According to DFT (r2SCAN), KLiTlF$_{5}$ (C2/c) has a hole mass (at 2° from the normal to the bc plane) of 5.6 m_e and a hole mass (along b) of 9.6 m_e. According to DFT (r2SCAN), Y2GaSn (Amm2) has a mean Bader charge (Y) of 1.55 e, a mean Bader charge (Ga) of -1.43 e and a mean Bader charge (Sn) of -1.67 e. At the r2SCAN+rVV10 level, La4Pt2I3 (P-3m1) shows an interband ε2 (3 eV) of 3.9 and an interband ε2 (5 eV) of 6.4. At the r2SCAN+U level, Bi2FeSnO6 (P21/c, #14) shows a field gradient Vzz (Sn) of 3.46 ×10²¹ V/m² and a field gradient's asymmetry (Sn) of 0.47. At the hybrid DFT (HSE06) level, Rb2PbCdF6 (Fm-3m) shows a calculated band gap of 4.93 eV. According to hybrid DFT (HSE06), Sr$_{3}$N$_{2}$ (C2/m) has a calculated least direct gap of 1.71 eV and a calculated band gap with spin-orbit coupling of 1.59 eV. At the DFT (r2SCAN) level, ZrPt2Cu2 (C2/m) shows an elastic constant (C46) of -13.4 GPa. At the DFT (r2SCAN) level, Mg$_{8}$NiIr$_{2}$ (C2/m) shows a formation energy of -0.22 eV per atom. At the r2SCAN+rVV10 level, C$_{14}$H$_{28}$N$_{4}$O$_{18}$S$_{2}$V$_{2}$ (P$\bar{1}$) shows an energy above hull of 130 meV/atom, a cohesive energy of 4.62 eV/atom and a density of 1.99 g/cm³. According to DFT (r2SCAN), LaAgSn$_{2}$ (P4/nmm) has a unscreened plasma energy of free electrons of 4.23 eV, a least unscreened plasma energy over polarisations of 2.62 eV, a lowest plasmon of 12.62 eV, a plasmonic quality −ε1/ε2 at 633 nm of 0.28, a sunlight absorbed by an opaque piece of 37 % and a daylight through a 10 nm film of 33 %. At the r2SCAN+rVV10 level, C$_{6}$H$_{19}$N$_{4}$O$_{7}$P (P2$_{1}$) shows an electron mass (along b) of 5.8 m_e and an electron mass (at 7° from a) of 15 m_e. According to DFT (r2SCAN), LaScAu2 (P4/mmm) has an interband ε2 (0.5 eV) of 53, an interband ε2 (0.75 eV) of 46, an interband ε2 (1 eV) of 32, an interband ε2 (1.25 eV) of 21, an interband ε2 (1.5 eV) of 16 and an interband ε2 (2 eV) of 14.